{"formula": "reactant complex of the gas-phase reaction Zr(N(CH3)2)4 + SiH3OH → Zr(N(CH3)2)3(OSiH3) + HN(CH3)2", "case": "singlet; second reactant: a molecular model of a lone silanol, in its smallest model; surface modeled: silica", "xc": "ωB97X-D3(BJ)", "entropy relative to the separated reactants at 298 K and 1 bar [J/(mol K)]": -207.6, "length of the additional N-Si bond between the two reactants [Å]": 1.98, "MBO of the extra N–Si bond between the two reactants": 0.60, "Hirshfeld fragment charge (first reactant) [e]": 0.13}
{"formula": "product complex of the gas-phase ligand exchange Ni(CH2CHCH2)Cp + SiH3N(CH3)2 → Ni(N(CH3)2)Cp + SiH3CH2CHCH2", "case": "S = 0", "xc": "ωB97X-D3(BJ)", "entropy relative to the separated reactants at 298 K and 1 bar [J/(mol K)]": -211.3, "Hirshfeld fragment charge (first reactant) [e]": 0.18}
{"formula": "reactant complex of the gas-phase reaction Al(CH3CH(CH3)O)(CH3)2 + SiH3OH → Al(CH3CH(CH3)O)(OSiH3)(CH3) + CH4", "case": "singlet; second reactant: a molecular model of a lone silanol, in its smallest model; surface modeled: silica", "xc": "ωB97X-D3(BJ)", "entropy relative to the separated reactants at 298 K and 1 bar [J/(mol K)]": -200.1, "length of the additional O-Si bond between the two reactants [Å]": 1.93, "MBO of the extra O–Si bond between the two reactants": 0.54, "Hirshfeld fragment charge (first reactant) [e]": 0.03}
{"formula": "product-side complex on the gas-phase ligand-exchange pathway from ZrF4 + Al(CH3)3 to Zr(CH3)F3 + Al(CH3)2F", "case": "S = 0", "xc": "ωB97X-D3(BJ)", "entropy relative to the separated reactants at 298 K and 1 bar [J/(mol K)]": -149.7, "length of the additional F-Al bond between the two reactants [Å]": 1.83, "MBO of the extra F–Al bond between the two reactants": 0.57, "Hirshfeld fragment charge (first reactant) [e]": -0.05}
{"formula": "pre-reaction complex of the gas-phase protolysis WOF4 + N2H4 → WO(NH2NH)F3 + HF", "case": "S = 0", "xc": "ωB97X-D3(BJ)", "entropy relative to the separated reactants at 298 K and 1 bar [J/(mol K)]": -154.7, "Hirshfeld fragment charge (first reactant) [e]": -0.24}
{"formula": "pre-reaction complex of the gas-phase protolysis MoOCl4 + H2O2 → MoO(OOH)Cl3 + HCl", "case": "S = 0", "xc": "ωB97X-D3(BJ)", "entropy relative to the separated reactants at 298 K and 1 bar [J/(mol K)]": -149.8, "Hirshfeld fragment charge (first reactant) [e]": -0.07}
{"formula": "intermediate of the gas-phase ligand exchange Rh(acac)3 + BH3 → RhH(acac)2 + BH2OC(CH3)(CHC(CH3)(O))", "case": "singlet, with both the old and the new bonds; acac: acetylacetonate", "xc": "ωB97X-D3(BJ)", "entropy relative to the separated reactants at 298 K and 1 bar [J/(mol K)]": -140.6, "length of the additional Rh-B bond between the two reactants [Å]": 2.57, "MBO of the extra Rh–B bond between the two reactants": 0.25, "Hirshfeld fragment charge (first reactant) [e]": 0.21}
{"formula": "reactant complex of the gas-phase abstraction Ti(N(CH3)2)4 + H → Ti(CH3NCH2)(N(CH3)2)3 + H2", "case": "spin multiplicity 2", "xc": "ωB97X-D3(BJ)", "entropy relative to the separated reactants at 298 K and 1 bar [J/(mol K)]": -113.2, "length of the additional Ti-H bond between the two reactants [Å]": 1.81, "MBO of the extra Ti–H bond between the two reactants": 0.58, "length of the additional N-H bond between the two reactants [Å]": 1.74, "MBO of the extra N–H bond between the two reactants": 0.23, "Hirshfeld fragment charge (first reactant) [e]": 0.05}
{"formula": "product complex (PC) for the abstraction TiCl4(g) + CH3(g) → TiCl3(g) + CH3Cl(g)", "case": "spin multiplicity 2", "xc": "ωB97X-D3(BJ)", "entropy relative to the separated reactants at 298 K and 1 bar [J/(mol K)]": -107.7, "Hirshfeld fragment charge (first reactant) [e]": -0.19, "fragment spin population of reactant 1": 0.99}
{"formula": "reactant-side complex on the gas-phase pathway from MoF6 + Si(NH2)4 to Mo(NHSi(NH2)3)F5 + HF", "case": "singlet; second reactant: a molecular model of an amino group; surface modeled: silicon nitride", "xc": "ωB97X-D3(BJ)", "entropy relative to the separated reactants at 298 K and 1 bar [J/(mol K)]": -157.7, "Hirshfeld fragment charge (first reactant) [e]": -0.25}
{"formula": "pre-reactive complex in the gas-phase insertion reaction of MoCl4 with SiF2 to give Mo(SiClF2)Cl3", "case": "S = 1", "xc": "ωB97X-D3(BJ)", "entropy relative to the separated reactants at 298 K and 1 bar [J/(mol K)]": -147.9, "length of the additional Mo-F bond between the two reactants [Å]": 2.29, "MBO of the extra Mo–F bond between the two reactants": 0.20, "Hirshfeld fragment charge (first reactant) [e]": 0.03, "fragment spin population of reactant 1": 1.97}
{"formula": "the product complex of the gas-phase reaction Hf(CH3)2Cp2 + SiH(OSiH3)3 → HfH(CH3)2Cp + Si(OSiH3)3(cyclo[CHCHCHCHCH])", "case": "singlet; second reactant: a molecular model of a hydride; surface modeled: silica", "xc": "ωB97X-D3(BJ)", "entropy relative to the separated reactants at 298 K and 1 bar [J/(mol K)]": -222.5, "length of the additional Hf-Si bond between the two reactants [Å]": 3.16, "MBO of the extra Hf–Si bond between the two reactants": 0.26, "length of the additional Hf-H bond between the two reactants [Å]": 2.21, "MBO of the extra Hf–H bond between the two reactants": 0.18, "length of the additional Hf-O bond between the two reactants [Å]": 2.32}
{"formula": "intermediate of the gas-phase ligand exchange Ru(Me-amd)2(CO)2 + Al(CH3)3 → Ru(Me-amd)(CH3)(CO)2 + Al(Me-amd)(CH3)2", "case": "singlet, with both the old and the new bonds; Me-amd: N,N'-dimethylacetamidinate", "xc": "ωB97X-D3(BJ)", "entropy relative to the separated reactants at 298 K and 1 bar [J/(mol K)]": -227.5, "Hirshfeld fragment charge (first reactant) [e]": 0.07}
{"formula": "the reactant complex of the gas-phase ligand exchange AlCl3 + Si2H6 → AlHCl2 + SiH3SiH2Cl", "case": "singlet", "xc": "ωB97X-D3(BJ)", "entropy relative to the separated reactants at 298 K and 1 bar [J/(mol K)]": -140.3, "length of the additional Al-Si bond between the two reactants [Å]": 3.02, "MBO of the extra Al–Si bond between the two reactants": 0.17, "Hirshfeld fragment charge (first reactant) [e]": -0.15}
{"formula": "reactant complex of the gas-phase reaction HfCp2Cl2 + Si(O)(OSiH3)2 → Hf(OSi(OSiH3)2(cyclo[CHCHCHCHCH]))CpCl2", "case": "singlet; second reactant: a molecular model of a silanone, which is an Si=O; surface modeled: silica", "xc": "ωB97X-D3(BJ)", "entropy relative to the separated reactants at 298 K and 1 bar [J/(mol K)]": -191.6, "length of the additional Cl-Si bond between the two reactants [Å]": 2.35, "MBO of the extra Cl–Si bond between the two reactants": 0.51, "Hirshfeld fragment charge (first reactant) [e]": 0.40}
{"formula": "the product complex of the gas-phase reaction Hf(N(CH3)2)3Cp + SiH(NH2)3 → HfH(N(CH3)2)2Cp + Si(NH2)3(N(CH3)2)", "case": "singlet; second reactant: a molecular model of a hydride on nitride; surface modeled: silicon nitride", "xc": "ωB97X-D3(BJ)", "entropy relative to the separated reactants at 298 K and 1 bar [J/(mol K)]": -244.4, "length of the additional Hf-Si bond between the two reactants [Å]": 2.91, "MBO of the extra Hf–Si bond between the two reactants": 0.25, "length of the additional Hf-N bond between the two reactants [Å]": 2.41, "MBO of the extra Hf–N bond between the two reactants": 0.43, "Hirshfeld fragment charge (first reactant) [e]": 0.01}
{"formula": "reactant complex of the gas-phase abstraction Cu(acac)2 + CH3 → Cu(CH3C(O)CHC(CH2)O)(acac) + CH4", "case": "triplet; acac: acetylacetonate", "xc": "ωB97X-D3(BJ)", "entropy relative to the separated reactants at 298 K and 1 bar [J/(mol K)]": -116.0, "length of the additional Cu-C bond between the two reactants [Å]": 2.53, "MBO of the extra Cu–C bond between the two reactants": 0.18, "Hirshfeld fragment charge (first reactant) [e]": -0.02, "fragment spin population of reactant 1": 1.14}
{"formula": "intermediate of the gas-phase ligand exchange Cu(Me-amd) + SiH3N(CH3)2 → Cu(N(CH3)2) + SiH3N(C(CH3)(NCH3))(CH3)", "case": "singlet, with both the old and the new bonds; Me-amd: N,N'-dimethylacetamidinate", "xc": "ωB97X-D3(BJ)", "entropy relative to the separated reactants at 298 K and 1 bar [J/(mol K)]": -202.8, "length of the additional Cu-Si bond between the two reactants [Å]": 2.36, "MBO of the extra Cu–Si bond between the two reactants": 0.18, "Hirshfeld fragment charge (first reactant) [e]": 0.29}
{"formula": "reactant complex of the gas-phase reaction HfCpCl3 + SiF(OSiH3)3 → HfCl3F + Si(OSiH3)3(cyclo[CHCHCHCHCH])", "case": "singlet; second reactant: a molecular model of a fluoride; surface modeled: silica", "xc": "ωB97X-D3(BJ)", "entropy relative to the separated reactants at 298 K and 1 bar [J/(mol K)]": -191.6, "Hirshfeld fragment charge (first reactant) [e]": 0.07}
{"formula": "the reactant complex of the gas-phase oxidative addition Ir(acac)(CO) + HCl → IrH(acac)Cl(CO)", "case": "singlet; acac: acetylacetonate", "xc": "ωB97X-D3(BJ)", "entropy relative to the separated reactants at 298 K and 1 bar [J/(mol K)]": -140.9, "Hirshfeld fragment charge (first reactant) [e]": -0.24}
{"formula": "SiH(CH3)3···O pre-reaction complex for gas-phase abstraction leading to Si(CH3)3 + OH", "case": "S = 1", "xc": "ωB97X-D3(BJ)", "entropy relative to the separated reactants at 298 K and 1 bar [J/(mol K)]": -88.5, "Hirshfeld fragment charge (first reactant) [e]": 0.01, "fragment spin population of reactant 1": 0.10}
{"formula": "reactant complex of the gas-phase ligand exchange Al(CH3)2Cl + Al(CH3)2Cl → Al(CH3)Cl2 + Al(CH3)3", "case": "S = 0", "xc": "ωB97X-D3(BJ)", "entropy relative to the separated reactants at 298 K and 1 bar [J/(mol K)]": -192.2, "length of the additional Cl-Al bond between the two reactants [Å]": 2.30, "MBO of the extra Cl–Al bond between the two reactants": 0.62, "Hirshfeld fragment charge (first reactant) [e]": 0.00}
{"formula": "the product complex of the gas-phase ligand exchange IrF6 + SiH2Cl2 → IrHF5 + SiHCl2F", "case": "quartet", "xc": "ωB97X-D3(BJ)", "entropy relative to the separated reactants at 298 K and 1 bar [J/(mol K)]": -102.3, "Hirshfeld fragment charge (first reactant) [e]": -0.19, "fragment spin population of reactant 1": 3.01}
{"formula": "the reactant complex of the gas-phase ligand exchange Sn(N(CH3)2)4 + AlH3 → SnH(N(CH3)2)3 + AlH2(N(CH3)2)", "case": "singlet", "xc": "ωB97X-D3(BJ)", "entropy relative to the separated reactants at 298 K and 1 bar [J/(mol K)]": -158.0, "length of the additional Sn-Al bond between the two reactants [Å]": 3.01, "MBO of the extra Sn–Al bond between the two reactants": 0.15, "Hirshfeld fragment charge (first reactant) [e]": 0.22}